Calculated properties

crystal & symmetry & case & method & DOS within ~0.2 eV of E$_{F}$ [states/eV per atom] \\
\hline
zirconium nitride Zr$_{3}$N & R$\bar{3}$c & (10$\bar{1}$0) surface plane, 8.1 Å film & GGA-PBEsol & 0.902 \\
Ti-Nb-Pd compound Ti$_{2}$NbPd$_{8}$ & C2/m & (001) surface plane, 18.0 Å film & v2-sregTM & 0.583 \\